protonolysis reaction ZnH(C₂H₅)(g) + H₂(g) → ZnH₂(g) + C₂H₆(g) / ωB97X-D3(BJ) / Zn-H distance (new bond in the first product): 1.54 Å / Zn-H Mayer bond order (new bond in the first product): 0.96 / Hirshfeld charge on the Zn in the first product: 0.35 e / H-C distance (new bond in the second product): 1.10 Å / H-C Mayer bond order (new bond in the second product): 0.98